Relaxed structures from a DFT study of Mg at the coincidence interface of Mo(110) with N-terminated wurtzite AlN(000-1)

They can include metastable forms and reference structures, such as a clean host or a free molecule. Learned potentials proposed many of the starting structures, and made any amorphous part.

A periodic cell (Al40MgMo71N40), relaxed in r2SCAN with the first 32 atoms held:
152
Lattice="-2.7286 7.7175 0 -10.9142 0 0 -1.0442 -0.6612 23.7837" pbc="T T T"
N -10.884 4.419 20.343
N -5.427 4.419 20.343
N -8.123 -0.19 20.369
N -2.667 -0.19 20.369
N -10.875 1.337 20.422
N -5.418 1.337 20.422
N -8.164 2.907 20.392
N -2.707 2.907 20.392
N -13.583 5.993 20.377
N -8.126 5.993 20.377
Al -9.059 1.349 21.027
Al -3.602 1.349 21.027
Al -11.819 2.879 21.017
Al -6.362 2.879 21.017
Al -9.093 4.477 21.002
Al -3.636 4.477 21.002
Al -11.752 5.965 21.004
Al -6.295 5.965 21.004
Al -11.789 -0.212 21.061
Al -6.333 -0.212 21.061
Mo -10.664 1.088 23.52
Mo -5.207 1.088 23.52
Mo -7.94 1.014 23.633
Mo -2.483 1.014 23.633
Mo -8.805 3.602 23.628
Mo -3.348 3.602 23.628
Mo -9.786 6.134 23.608
Mo -4.329 6.134 23.608
Mo -11.526 3.683 23.651
Mo -6.069 3.683 23.651
Mo -12.526 6.201 23.652
Mo -7.07 6.201 23.652
Mo -10.524 0.443 2.017
Mo -7.806 0.435 1.996
Mo -5.066 0.443 2.018
Mo -2.35 0.438 1.997
Mo -11.415 2.997 2.006
Mo -8.705 2.99 2.012
Mo -5.959 2.996 2.009
Mo -3.249 2.991 2.012
Mo -12.35 5.57 2.026
Mo -9.603 5.588 2.033
Mo -6.891 5.571 2.031
Mo -4.147 5.587 2.035
Mo -9.607 1.718 4.232
Mo -6.883 1.723 4.247
Mo -4.15 1.716 4.242
Mo -1.431 1.723 4.247
Mo -10.518 4.288 4.244
Mo -7.796 4.296 4.247
Mo -2.335 4.296 4.238
Mo -11.429 6.867 4.249
Mo -8.704 6.874 4.246
Mo -5.976 6.868 4.249
Mo -3.251 6.872 4.239
Mo -5.055 4.288 4.255
Mo -11.431 3.019 6.444
Mo -10.519 0.441 6.474
Mo -7.795 0.446 6.472
Mo -5.059 0.441 6.491
Mo -2.329 0.436 6.482
Mo -8.698 3.02 6.481
Mo -5.979 3.012 6.453
Mo -3.239 3.005 6.491
Mo -12.335 5.579 6.461
Mo -9.611 5.596 6.485
Mo -6.87 5.584 6.466
Mo -4.156 5.581 6.482
Mo -9.644 1.744 8.666
Mo -6.899 1.72 8.738
Mo -4.181 1.743 8.69
Mo -1.432 1.715 8.73
Mo -10.516 4.316 8.691
Mo -7.802 4.293 8.663
Mo -5.041 4.318 8.673
Mo -2.324 4.294 8.68
Mo -8.684 6.845 8.691
Mo -11.409 6.893 8.722
Mo -3.208 6.855 8.69
Mo -5.948 6.885 8.759
Mo -7.839 0.5 10.826
Mo -2.205 0.495 10.85
Mo -10.514 0.408 10.874
Mo -11.514 3.026 10.898
Mo -8.851 3.025 10.899
Mo -3.392 2.987 10.882
Mo -6.119 3.109 10.892
Mo -6.7 5.491 10.891
Mo -4.031 5.512 10.914
Mo -12.203 5.617 10.887
Mo -9.517 5.561 10.903
Mg -5.029 0.376 11.038
N -6.37 -0.196 12.803
N -0.912 -0.185 12.804
N -9.042 1.331 12.769
N -3.602 1.341 12.76
N -9.086 4.398 12.878
N -3.623 4.408 12.884
N -11.782 2.892 13.023
N -6.31 2.869 13.016
N -11.829 5.944 13.011
N -6.388 5.955 12.982
Al -8.162 -0.227 13.494
Al -2.717 -0.215 13.485
Al -5.419 1.337 13.522
Al -10.874 1.353 13.487
Al -8.112 2.874 13.528
Al -2.662 2.877 13.527
Al -10.881 4.42 13.528
Al -5.421 4.42 13.518
Al -13.624 5.965 13.489
Al -8.181 5.959 13.489
N -8.144 -0.187 15.384
N -2.689 -0.187 15.374
N -10.857 1.328 15.378
N -5.401 1.324 15.397
N -8.153 2.88 15.404
N -2.7 2.881 15.406
N -10.866 4.43 15.427
N -5.412 4.432 15.418
N -13.627 5.98 15.385
N -8.168 5.976 15.383
Al -6.344 -0.204 16.002
Al -0.884 -0.198 15.993
Al -9.069 1.34 16.011
Al -3.609 1.341 16.016
Al -11.79 2.878 15.987
Al -6.334 2.88 15.992
Al -9.07 4.432 16.007
Al -3.614 4.435 16.004
Al -11.805 5.978 15.975
Al -6.348 5.978 15.975
N -11.801 -0.192 17.879
N -6.343 -0.194 17.884
N -9.08 1.348 17.898
N -3.622 1.347 17.901
N -11.808 2.873 17.885
N -6.35 2.874 17.886
N -9.068 4.438 17.89
N -3.612 4.439 17.888
N -11.804 5.984 17.869
N -6.346 5.985 17.867
Al -8.146 -0.197 18.487
Al -2.687 -0.197 18.487
Al -10.884 1.339 18.509
Al -5.426 1.338 18.51
Al -8.158 2.895 18.497
Al -2.701 2.896 18.496
Al -10.887 4.43 18.462
Al -5.43 4.431 18.464
Al -13.603 5.986 18.486
Al -8.145 5.985 18.488

A periodic cell (Al40MgMo71N40), relaxed in r2SCAN with the first 32 atoms held:
152
Lattice="-2.7286 7.7175 0 -10.9142 0 0 -1.0442 -0.6612 23.7837" pbc="T T T"
N -10.884 4.419 20.343
N -5.427 4.419 20.343
N -8.123 -0.19 20.369
N -2.667 -0.19 20.369
N -10.875 1.337 20.422
N -5.418 1.337 20.422
N -8.164 2.907 20.392
N -2.707 2.907 20.392
N -13.583 5.993 20.377
N -8.126 5.993 20.377
Al -9.059 1.349 21.027
Al -3.602 1.349 21.027
Al -11.819 2.879 21.017
Al -6.362 2.879 21.017
Al -9.093 4.477 21.002
Al -3.636 4.477 21.002
Al -11.752 5.965 21.004
Al -6.295 5.965 21.004
Al -11.789 -0.212 21.061
Al -6.333 -0.212 21.061
Mo -10.664 1.088 23.52
Mo -5.207 1.088 23.52
Mo -7.94 1.014 23.633
Mo -2.483 1.014 23.633
Mo -8.805 3.602 23.628
Mo -3.348 3.602 23.628
Mo -9.786 6.134 23.608
Mo -4.329 6.134 23.608
Mo -11.526 3.683 23.651
Mo -6.069 3.683 23.651
Mo -12.526 6.201 23.652
Mo -7.07 6.201 23.652
Mo -10.529 0.437 2.017
Mo -7.81 0.433 1.998
Mo -5.071 0.436 2.013
Mo -2.355 0.431 1.999
Mo -11.424 2.991 2.005
Mo -8.713 2.986 2.013
Mo -5.962 2.991 2.003
Mo -3.254 2.987 2.017
Mo -12.353 5.568 2.03
Mo -9.61 5.581 2.037
Mo -6.895 5.564 2.03
Mo -4.151 5.581 2.037
Mo -9.619 1.713 4.231
Mo -6.894 1.71 4.239
Mo -4.161 1.714 4.24
Mo -7.793 4.282 4.244
Mo -2.344 4.285 4.244
Mo -8.712 6.864 4.238
Mo -5.983 6.86 4.244
Mo -3.258 6.86 4.249
Mo -1.432 1.712 4.253
Mo -10.527 4.283 4.254
Mo -5.068 4.283 4.256
Mo -11.449 6.861 4.253
Mo -10.538 0.422 6.49
Mo -7.804 0.428 6.464
Mo -5.074 0.425 6.478
Mo -2.351 0.428 6.478
Mo -11.455 3 6.461
Mo -8.709 2.995 6.48
Mo -5.975 3.006 6.464
Mo -3.246 2.998 6.479
Mo -12.351 5.562 6.477
Mo -9.627 5.566 6.465
Mo -6.895 5.572 6.463
Mo -4.168 5.57 6.487
Mo -9.647 1.718 8.674
Mo -6.928 1.702 8.725
Mo -4.195 1.718 8.687
Mo -1.466 1.714 8.71
Mo -10.515 4.287 8.678
Mo -7.804 4.275 8.666
Mo -5.081 4.278 8.67
Mo -2.366 4.297 8.734
Mo -11.41 6.864 8.721
Mo -8.702 6.852 8.677
Mo -5.953 6.856 8.748
Mo -3.231 6.87 8.722
Mo -10.605 0.405 10.861
Mo -5.168 0.354 10.873
Mo -7.753 0.461 10.862
Mo -2.348 0.519 10.861
Mo -8.87 2.935 10.892
Mo -3.366 2.852 10.874
Mo -11.528 2.996 10.919
Mo -6.094 2.991 10.889
Mo -9.541 5.456 10.866
Mo -12.1 5.62 10.9
Mo -6.862 5.61 10.859
Mg -4.087 5.541 11.073
N -6.354 -0.156 12.837
N -0.897 -0.19 12.78
N -9.022 1.351 12.765
N -3.562 1.356 12.785
N -9.071 4.42 12.876
N -3.606 4.429 12.88
N -11.767 2.901 13.026
N -6.304 2.91 13.012
N -6.346 5.946 12.957
N -11.826 5.963 13.023
Al -8.157 -0.207 13.505
Al -2.702 -0.214 13.492
Al -10.86 1.356 13.481
Al -5.398 1.373 13.489
Al -8.097 2.9 13.523
Al -2.651 2.914 13.532
Al -10.864 4.437 13.527
Al -5.399 4.433 13.532
Al -13.618 5.973 13.517
Al -8.156 5.979 13.472
N -8.131 -0.176 15.389
N -2.673 -0.182 15.377
N -10.845 1.332 15.374
N -5.384 1.343 15.382
N -8.142 2.892 15.402
N -2.683 2.893 15.411
N -10.853 4.44 15.426
N -5.399 4.441 15.427
N -13.614 5.989 15.4
N -8.149 5.989 15.373
Al -6.324 -0.187 15.99
Al -0.872 -0.188 16.001
Al -9.057 1.352 16.011
Al -3.597 1.352 16.009
Al -11.776 2.886 15.987
Al -6.322 2.887 15.99
Al -9.055 4.446 16.002
Al -3.602 4.441 16.013
Al -11.789 5.986 15.98
Al -6.336 5.986 15.979
N -11.794 -0.186 17.883
N -6.334 -0.187 17.878
N -9.074 1.354 17.898
N -3.615 1.352 17.897
N -11.799 2.878 17.884
N -6.344 2.879 17.886
N -9.059 4.446 17.888
N -3.605 4.444 17.895
N -11.796 5.99 17.872
N -6.339 5.99 17.869
Al -8.137 -0.191 18.485
Al -2.682 -0.191 18.488
Al -10.876 1.345 18.511
Al -5.419 1.343 18.508
Al -8.152 2.901 18.496
Al -2.693 2.899 18.496
Al -10.879 4.435 18.462
Al -5.424 4.434 18.464
Al -13.596 5.991 18.488
Al -8.139 5.992 18.488

A periodic cell (Al40MgMo71N40), relaxed in r2SCAN with the first 32 atoms held:
152
Lattice="-2.7286 7.7175 0 -10.9142 0 0 -1.0442 -0.6612 23.7837" pbc="T T T"
N -10.884 4.419 20.343
N -5.427 4.419 20.343
N -8.123 -0.19 20.369
N -2.667 -0.19 20.369
N -10.875 1.337 20.422
N -5.418 1.337 20.422
N -8.164 2.907 20.392
N -2.707 2.907 20.392
N -13.583 5.993 20.377
N -8.126 5.993 20.377
Al -9.059 1.349 21.027
Al -3.602 1.349 21.027
Al -11.819 2.879 21.017
Al -6.362 2.879 21.017
Al -9.093 4.477 21.002
Al -3.636 4.477 21.002
Al -11.752 5.965 21.004
Al -6.295 5.965 21.004
Al -11.789 -0.212 21.061
Al -6.333 -0.212 21.061
Mo -10.664 1.088 23.52
Mo -5.207 1.088 23.52
Mo -7.94 1.014 23.633
Mo -2.483 1.014 23.633
Mo -8.805 3.602 23.628
Mo -3.348 3.602 23.628
Mo -9.786 6.134 23.608
Mo -4.329 6.134 23.608
Mo -11.526 3.683 23.651
Mo -6.069 3.683 23.651
Mo -12.526 6.201 23.652
Mo -7.07 6.201 23.652
Mo -10.526 0.443 2.019
Mo -7.809 0.434 1.997
Mo -5.069 0.438 2.018
Mo -2.352 0.433 1.996
Mo -11.419 2.993 2.005
Mo -8.704 2.991 2.014
Mo -5.961 2.993 2.005
Mo -3.249 2.989 2.017
Mo -12.351 5.57 2.026
Mo -9.608 5.582 2.04
Mo -6.894 5.569 2.026
Mo -4.148 5.583 2.039
Mo -9.618 1.715 4.24
Mo -6.885 1.716 4.245
Mo -4.153 1.714 4.232
Mo -10.522 4.291 4.243
Mo -7.792 4.283 4.237
Mo -11.44 6.865 4.244
Mo -8.703 6.866 4.244
Mo -3.254 6.867 4.238
Mo -1.431 1.717 4.254
Mo -5.068 4.29 4.255
Mo -2.334 4.285 4.25
Mo -5.977 6.865 4.255
Mo -10.521 0.429 6.478
Mo -7.794 0.435 6.467
Mo -5.066 0.44 6.481
Mo -2.339 0.435 6.475
Mo -11.444 2.997 6.473
Mo -8.705 3.012 6.473
Mo -5.97 3.006 6.456
Mo -3.254 3.01 6.481
Mo -12.345 5.577 6.471
Mo -9.618 5.572 6.463
Mo -6.879 5.587 6.479
Mo -4.152 5.579 6.483
Mo -9.639 1.712 8.692
Mo -6.919 1.716 8.702
Mo -4.168 1.715 8.712
Mo -1.443 1.742 8.699
Mo -10.516 4.309 8.69
Mo -7.794 4.28 8.666
Mo -5.06 4.31 8.682
Mo -2.344 4.286 8.689
Mo -11.402 6.874 8.698
Mo -8.692 6.866 8.706
Mo -5.956 6.851 8.727
Mo -3.251 6.868 8.727
Mo -10.419 0.381 10.865
Mo -5.203 0.389 10.853
Mo -7.763 0.488 10.868
Mo -11.526 3.031 10.88
Mo -8.809 3.014 10.882
Mo -6.097 3.013 10.912
Mo -3.42 3.092 10.883
Mo -9.558 5.491 10.87
Mo -4.045 5.495 10.912
Mo -12.183 5.629 10.896
Mo -6.762 5.568 10.857
Mg -2.302 0.526 11.043
N -6.368 -0.156 12.839
N -0.927 -0.201 12.805
N -9.04 1.327 12.769
N -3.567 1.331 12.794
N -9.078 4.411 12.869
N -3.621 4.407 12.895
N -11.781 2.879 12.996
N -6.316 2.908 13.03
N -11.829 5.944 13.018
N -6.355 5.981 12.961
Al -8.164 -0.224 13.51
Al -2.708 -0.208 13.544
Al -10.878 1.336 13.475
Al -5.393 1.369 13.489
Al -8.114 2.885 13.525
Al -2.659 2.877 13.534
Al -10.877 4.415 13.517
Al -5.419 4.443 13.522
Al -13.628 5.971 13.495
Al -8.167 5.983 13.462
N -8.14 -0.187 15.391
N -2.684 -0.187 15.41
N -10.857 1.326 15.371
N -5.393 1.337 15.386
N -8.153 2.882 15.402
N -2.691 2.885 15.411
N -10.863 4.426 15.417
N -5.41 4.441 15.422
N -13.621 5.98 15.391
N -8.159 5.981 15.369
Al -6.332 -0.194 15.989
Al -0.874 -0.198 16.004
Al -9.067 1.343 16.009
Al -3.61 1.349 16.021
Al -11.784 2.877 15.989
Al -6.33 2.882 15.985
Al -9.065 4.438 15.998
Al -3.611 4.438 16.006
Al -11.8 5.974 15.975
Al -6.349 5.978 15.988
N -11.796 -0.191 17.886
N -6.339 -0.192 17.878
N -9.079 1.349 17.897
N -3.621 1.351 17.905
N -11.804 2.873 17.886
N -6.349 2.876 17.884
N -9.066 4.442 17.885
N -3.611 4.44 17.891
N -11.8 5.983 17.869
N -6.346 5.985 17.875
Al -8.142 -0.196 18.483
Al -2.686 -0.195 18.487
Al -10.88 1.34 18.511
Al -5.426 1.341 18.508
Al -8.157 2.898 18.494
Al -2.698 2.898 18.497
Al -10.884 4.431 18.462
Al -5.429 4.43 18.464
Al -13.599 5.986 18.488
Al -8.145 5.987 18.488

A periodic cell (Al40MgMo71N40), relaxed in r2SCAN with the first 32 atoms held:
152
Lattice="-2.7286 7.7175 0 -10.9142 0 0 -1.0442 -0.6612 23.7837" pbc="T T T"
N -10.884 4.419 20.343
N -5.427 4.419 20.343
N -8.123 -0.19 20.369
N -2.667 -0.19 20.369
N -10.875 1.337 20.422
N -5.418 1.337 20.422
N -8.164 2.907 20.392
N -2.707 2.907 20.392
N -13.583 5.993 20.377
N -8.126 5.993 20.377
Al -9.059 1.349 21.027
Al -3.602 1.349 21.027
Al -11.819 2.879 21.017
Al -6.362 2.879 21.017
Al -9.093 4.477 21.002
Al -3.636 4.477 21.002
Al -11.752 5.965 21.004
Al -6.295 5.965 21.004
Al -11.789 -0.212 21.061
Al -6.333 -0.212 21.061
Mo -10.664 1.088 23.52
Mo -5.207 1.088 23.52
Mo -7.94 1.014 23.633
Mo -2.483 1.014 23.633
Mo -8.805 3.602 23.628
Mo -3.348 3.602 23.628
Mo -9.786 6.134 23.608
Mo -4.329 6.134 23.608
Mo -11.526 3.683 23.651
Mo -6.069 3.683 23.651
Mo -12.526 6.201 23.652
Mo -7.07 6.201 23.652
Mo -10.536 0.434 2.014
Mo -7.818 0.426 1.995
Mo -5.08 0.432 2.021
Mo -2.364 0.426 1.994
Mo -11.429 2.986 2.005
Mo -8.718 2.983 2.014
Mo -5.972 2.986 2.01
Mo -3.263 2.984 2.012
Mo -12.36 5.561 2.031
Mo -9.615 5.575 2.038
Mo -6.903 5.56 2.029
Mo -4.161 5.578 2.037
Mo -9.625 1.704 4.228
Mo -4.169 1.702 4.24
Mo -1.449 1.714 4.242
Mo -7.811 4.282 4.25
Mo -2.358 4.28 4.237
Mo -11.453 6.855 4.246
Mo -8.726 6.856 4.241
Mo -3.275 6.859 4.242
Mo -6.906 1.712 4.251
Mo -10.534 4.276 4.253
Mo -5.082 4.278 4.255
Mo -5.999 6.853 4.253
Mo -11.461 2.992 6.439
Mo -10.554 0.426 6.475
Mo -7.812 0.421 6.475
Mo -5.1 0.422 6.483
Mo -2.368 0.409 6.478
Mo -8.724 2.999 6.489
Mo -6.001 2.996 6.46
Mo -3.278 2.992 6.489
Mo -12.369 5.562 6.456
Mo -9.641 5.565 6.485
Mo -6.912 5.561 6.484
Mo -4.185 5.558 6.479
Mo -9.675 1.71 8.675
Mo -6.948 1.682 8.701
Mo -4.193 1.719 8.657
Mo -1.487 1.704 8.716
Mo -10.561 4.298 8.693
Mo -7.823 4.253 8.717
Mo -5.104 4.301 8.745
Mo -2.364 4.272 8.662
Mo -8.71 6.824 8.746
Mo -3.262 6.845 8.685
Mo -11.46 6.868 8.698
Mo -5.975 6.888 8.732
Mo -10.613 0.388 10.845
Mo -7.816 0.445 10.848
Mo -2.315 0.488 10.847
Mo -12.291 5.591 10.842
Mo -5.207 0.482 10.898
Mo -6.033 2.816 10.91
Mo -11.565 2.981 10.888
Mo -8.886 2.959 10.875
Mo -3.393 3.017 10.908
Mo -9.705 5.482 10.901
Mo -4.025 5.504 10.929
Mg -6.825 5.541 11.005
N -6.329 -0.177 12.816
N -0.889 -0.182 12.812
N -9.012 1.338 12.771
N -3.553 1.343 12.77
N -9.035 4.429 12.836
N -3.601 4.404 12.895
N -11.751 2.893 13.025
N -6.298 2.918 13.014
N -11.784 5.947 12.981
N -6.325 5.965 12.999
Al -8.141 -0.215 13.501
Al -2.684 -0.212 13.51
Al -10.844 1.353 13.48
Al -5.384 1.373 13.498
Al -8.092 2.89 13.512
Al -2.626 2.886 13.535
Al -10.844 4.422 13.515
Al -5.392 4.442 13.544
Al -13.589 5.968 13.479
Al -8.128 5.978 13.5
N -8.119 -0.183 15.382
N -2.662 -0.177 15.393
N -10.832 1.331 15.376
N -5.377 1.337 15.384
N -8.134 2.89 15.394
N -2.674 2.887 15.41
N -10.839 4.435 15.415
N -5.389 4.436 15.435
N -13.598 5.983 15.378
N -8.144 5.983 15.387
Al -6.318 -0.192 15.997
Al -0.857 -0.193 15.995
Al -9.047 1.348 16.007
Al -3.588 1.35 16.019
Al -11.765 2.881 15.984
Al -6.316 2.885 15.992
Al -9.048 4.438 16.008
Al -3.588 4.441 16.008
Al -11.78 5.98 15.974
Al -6.323 5.985 15.98
N -11.785 -0.19 17.88
N -6.33 -0.189 17.88
N -9.067 1.351 17.895
N -3.611 1.352 17.902
N -11.793 2.877 17.882
N -6.34 2.876 17.886
N -9.055 4.442 17.89
N -3.598 4.443 17.891
N -11.79 5.986 17.866
N -6.334 5.988 17.871
Al -8.134 -0.194 18.486
Al -2.675 -0.193 18.487
Al -10.871 1.342 18.509
Al -5.415 1.342 18.511
Al -8.148 2.898 18.498
Al -2.688 2.899 18.497
Al -10.876 4.432 18.464
Al -5.418 4.433 18.463
Al -13.59 5.989 18.488
Al -8.134 5.989 18.489

A periodic cell (Al40MgMo71N40), relaxed in r2SCAN with the first 32 atoms held:
152
Lattice="-2.7286 7.7175 0 -10.9142 0 0 -1.0442 -0.6612 23.7837" pbc="T T T"
N -10.884 4.419 20.343
N -5.427 4.419 20.343
N -8.123 -0.19 20.369
N -2.667 -0.19 20.369
N -10.875 1.337 20.422
N -5.418 1.337 20.422
N -8.164 2.907 20.392
N -2.707 2.907 20.392
N -13.583 5.993 20.377
N -8.126 5.993 20.377
Al -9.059 1.349 21.027
Al -3.602 1.349 21.027
Al -11.819 2.879 21.017
Al -6.362 2.879 21.017
Al -9.093 4.477 21.002
Al -3.636 4.477 21.002
Al -11.752 5.965 21.004
Al -6.295 5.965 21.004
Al -11.789 -0.212 21.061
Al -6.333 -0.212 21.061
Mo -10.664 1.088 23.52
Mo -5.207 1.088 23.52
Mo -7.94 1.014 23.633
Mo -2.483 1.014 23.633
Mo -8.805 3.602 23.628
Mo -3.348 3.602 23.628
Mo -9.786 6.134 23.608
Mo -4.329 6.134 23.608
Mo -11.526 3.683 23.651
Mo -6.069 3.683 23.651
Mo -12.526 6.201 23.652
Mo -7.07 6.201 23.652
Mo -7.8 0.442 1.997
Mo -2.343 0.444 1.999
Mo -10.516 0.452 2.014
Mo -5.058 0.45 2.017
Mo -11.41 3.005 2.01
Mo -8.696 2.998 2.014
Mo -5.95 3.002 2.008
Mo -3.241 2.999 2.016
Mo -12.342 5.578 2.026
Mo -9.594 5.593 2.035
Mo -6.88 5.577 2.027
Mo -4.138 5.594 2.04
Mo -9.597 1.728 4.234
Mo -4.137 1.732 4.246
Mo -1.414 1.733 4.247
Mo -7.777 4.304 4.247
Mo -11.419 6.881 4.242
Mo -8.691 6.881 4.234
Mo -3.235 6.879 4.243
Mo -6.864 1.732 4.253
Mo -10.509 4.303 4.251
Mo -5.045 4.3 4.253
Mo -2.323 4.303 4.252
Mo -5.965 6.88 4.256
Mo -10.5 0.457 6.481
Mo -7.766 0.459 6.466
Mo -5.034 0.462 6.491
Mo -2.306 0.455 6.474
Mo -11.41 3.031 6.455
Mo -8.679 3.035 6.471
Mo -5.952 3.037 6.466
Mo -3.219 3.031 6.493
Mo -12.324 5.595 6.472
Mo -9.593 5.611 6.477
Mo -6.848 5.599 6.471
Mo -4.14 5.601 6.483
Mo -6.881 1.743 8.717
Mo -4.154 1.734 8.704
Mo -1.426 1.749 8.737
Mo -9.598 1.752 8.659
Mo -10.495 4.343 8.678
Mo -7.78 4.328 8.666
Mo -5.017 4.315 8.742
Mo -2.29 4.335 8.685
Mo -11.37 6.913 8.735
Mo -8.658 6.883 8.688
Mo -5.919 6.895 8.716
Mo -3.197 6.883 8.696
Mo -8.785 3.116 10.83
Mo -4.987 0.448 10.873
Mo -10.457 0.494 10.883
Mo -7.742 0.51 10.859
Mo -2.241 0.45 10.862
Mo -11.416 3.003 10.884
Mo -6.173 3.034 10.911
Mo -9.475 5.607 10.911
Mo -6.737 5.64 10.903
Mo -12.171 5.669 10.887
Mo -4.085 5.72 10.931
Mg -3.363 3.071 11.004
N -6.396 -0.213 12.796
N -0.94 -0.216 12.807
N -9.074 1.301 12.784
N -3.607 1.309 12.769
N -9.106 4.394 12.877
N -3.636 4.392 12.862
N -11.827 2.885 12.979
N -6.334 2.879 13.025
N -11.855 5.933 13.009
N -6.395 5.931 13.017
Al -8.194 -0.243 13.5
Al -2.744 -0.235 13.504
Al -10.91 1.338 13.483
Al -5.44 1.329 13.483
Al -8.142 2.861 13.512
Al -2.698 2.866 13.547
Al -10.904 4.41 13.514
Al -5.428 4.414 13.521
Al -13.646 5.942 13.498
Al -8.191 5.945 13.495
N -8.157 -0.2 15.386
N -2.701 -0.198 15.389
N -10.879 1.321 15.372
N -5.415 1.313 15.375
N -8.171 2.868 15.395
N -2.714 2.869 15.413
N -10.884 4.415 15.417
N -5.42 4.419 15.423
N -13.639 5.968 15.39
N -8.184 5.966 15.388
Al -6.354 -0.21 15.998
Al -0.897 -0.207 15.997
Al -9.084 1.331 16.005
Al -3.629 1.328 16.016
Al -11.804 2.869 15.993
Al -6.348 2.867 15.98
Al -9.085 4.42 16.001
Al -3.627 4.426 16.013
Al -11.816 5.965 15.976
Al -6.36 5.964 15.976
N -6.35 -0.199 17.882
N -0.893 -0.197 17.881
N -9.09 1.342 17.894
N -3.632 1.342 17.901
N -11.815 2.867 17.887
N -6.359 2.867 17.881
N -9.077 4.432 17.887
N -3.619 4.433 17.894
N -11.81 5.977 17.869
N -6.354 5.977 17.869
Al -8.152 -0.201 18.485
Al -2.695 -0.203 18.486
Al -10.89 1.334 18.51
Al -5.435 1.334 18.51
Al -8.165 2.889 18.494
Al -2.708 2.89 18.498
Al -10.893 4.425 18.464
Al -5.438 4.423 18.463
Al -13.608 5.981 18.488
Al -8.152 5.979 18.486

A periodic cell (Al40MgMo71N40), relaxed in r2SCAN with the first 32 atoms held:
152
Lattice="-2.7286 7.7175 0 -10.9142 0 0 -1.0442 -0.6612 23.7837" pbc="T T T"
N -10.884 4.419 20.343
N -5.427 4.419 20.343
N -8.123 -0.19 20.369
N -2.667 -0.19 20.369
N -10.875 1.337 20.422
N -5.418 1.337 20.422
N -8.164 2.907 20.392
N -2.707 2.907 20.392
N -13.583 5.993 20.377
N -8.126 5.993 20.377
Al -9.059 1.349 21.027
Al -3.602 1.349 21.027
Al -11.819 2.879 21.017
Al -6.362 2.879 21.017
Al -9.093 4.477 21.002
Al -3.636 4.477 21.002
Al -11.752 5.965 21.004
Al -6.295 5.965 21.004
Al -11.789 -0.212 21.061
Al -6.333 -0.212 21.061
Mo -10.664 1.088 23.52
Mo -5.207 1.088 23.52
Mo -7.94 1.014 23.633
Mo -2.483 1.014 23.633
Mo -8.805 3.602 23.628
Mo -3.348 3.602 23.628
Mo -9.786 6.134 23.608
Mo -4.329 6.134 23.608
Mo -11.526 3.683 23.651
Mo -6.069 3.683 23.651
Mo -12.526 6.201 23.652
Mo -7.07 6.201 23.652
Mo -10.518 0.443 2.014
Mo -7.8 0.436 1.996
Mo -5.062 0.443 2.021
Mo -2.345 0.436 1.994
Mo -11.41 2.996 2.009
Mo -8.698 2.991 2.015
Mo -5.954 2.997 2.007
Mo -3.243 2.992 2.015
Mo -12.342 5.57 2.026
Mo -9.595 5.584 2.034
Mo -6.885 5.571 2.032
Mo -4.141 5.585 2.036
Mo -9.591 1.714 4.238
Mo -4.142 1.718 4.235
Mo -1.416 1.72 4.246
Mo -10.505 4.287 4.247
Mo -7.782 4.29 4.247
Mo -2.329 4.291 4.244
Mo -11.419 6.862 4.243
Mo -8.697 6.873 4.246
Mo -5.966 6.864 4.247
Mo -3.24 6.87 4.234
Mo -6.872 1.724 4.252
Mo -5.053 4.287 4.255
Mo -11.412 3.011 6.439
Mo -10.497 0.435 6.474
Mo -7.77 0.446 6.482
Mo -5.044 0.437 6.482
Mo -2.324 0.438 6.472
Mo -8.686 3.017 6.488
Mo -5.959 3.009 6.466
Mo -3.228 3.012 6.479
Mo -12.32 5.581 6.454
Mo -9.59 5.582 6.489
Mo -6.866 5.576 6.472
Mo -4.15 5.577 6.478
Mo -9.625 1.728 8.68
Mo -6.894 1.698 8.735
Mo -4.167 1.742 8.721
Mo -1.417 1.715 8.691
Mo -10.497 4.312 8.685
Mo -7.755 4.285 8.74
Mo -5.041 4.322 8.728
Mo -2.302 4.289 8.655
Mo -11.383 6.875 8.718
Mo -8.674 6.851 8.678
Mo -5.924 6.9 8.704
Mo -3.2 6.86 8.688
Mo -7.74 0.449 10.839
Mo -2.255 0.5 10.847
Mo -5.006 0.332 10.932
Mo -10.543 0.39 10.854
Mo -8.955 2.931 10.948
Mo -11.52 3.02 10.883
Mo -3.23 3.015 10.871
Mo -9.525 5.505 10.904
Mo -4.035 5.525 10.858
Mo -12.184 5.618 10.867
Mo -6.77 5.804 10.893
Mg -6.085 3.015 11.014
N -3.625 1.339 12.726
N -6.381 -0.168 12.822
N -0.93 -0.175 12.804
N -9.049 1.35 12.761
N -9.1 4.401 12.873
N -3.668 4.399 12.856
N -11.811 2.897 13.022
N -6.352 2.9 13.05
N -6.391 5.936 13.017
N -11.85 5.955 13.005
Al -8.19 -0.213 13.493
Al -2.732 -0.224 13.481
Al -10.894 1.359 13.477
Al -5.452 1.368 13.519
Al -2.692 2.891 13.53
Al -10.904 4.428 13.52
Al -13.653 5.963 13.466
Al -8.193 5.965 13.492
Al -8.127 2.89 13.555
Al -5.445 4.418 13.553
N -8.158 -0.18 15.38
N -2.702 -0.178 15.372
N -10.87 1.331 15.372
N -5.411 1.33 15.398
N -8.175 2.887 15.425
N -2.717 2.884 15.402
N -10.881 4.435 15.42
N -5.422 4.438 15.442
N -13.643 5.979 15.37
N -8.185 5.98 15.386
Al -6.356 -0.197 16
Al -0.896 -0.196 15.986
Al -9.086 1.344 16.016
Al -3.622 1.344 16.019
Al -11.802 2.88 15.982
Al -6.347 2.883 15.995
Al -9.088 4.439 16.014
Al -3.624 4.441 16.011
Al -11.821 5.981 15.968
Al -6.361 5.986 15.977
N -6.352 -0.191 17.883
N -0.894 -0.191 17.874
N -9.09 1.348 17.901
N -3.629 1.35 17.902
N -11.816 2.875 17.881
N -6.358 2.876 17.89
N -9.078 4.443 17.895
N -3.616 4.442 17.892
N -11.812 5.987 17.864
N -6.355 5.99 17.869
Al -8.154 -0.196 18.487
Al -2.694 -0.194 18.487
Al -10.892 1.34 18.508
Al -5.433 1.341 18.511
Al -8.166 2.897 18.497
Al -2.706 2.898 18.498
Al -10.896 4.433 18.463
Al -5.437 4.433 18.463
Al -13.609 5.989 18.487
Al -8.153 5.989 18.49
